Simulation summary

1. triclinic terbium pyrosilicate(01-1) surface [P-1], outermost layer 3 O, subsurface O, from the bulk band edges: DFT-HSE06 (remark: 4f levels left out) conduction band minimum below the vacuum level 1.99 eV
2. zinc-blende aluminium arsenide, migration of the lithium interstitial, singly positive: DFT-HSE06 barrier to long-range migration in three dimensions 0.67 eV